First-principles data

Calculations on a surface Hf atom (bonded to 6 O, and to Cl of the adsorbate; 3.3 Å below the adsorbate-free surface's top heavy atom; one of 2 alike) beside intact adsorbed ZrCl4 on OH-terminated amorphous HfO2 (6.7 OH nm⁻²) (θ = 0.84 nm⁻²) with PBEsol ΔSCF on r2SCAN+rVV10 geometries (remark: its lab check passed, but had no case like this; one small patch, and a learned potential made the glass; its calibration, in a metal, may not carry over; a bond of the surface opens; less sure for a transition metal in a compound) yield a binding energy Eb of the hafnium 4f7/2 level with respect to the vacuum level of the surface without adsorbates (calibrated to one measured line) of 20.33 eV.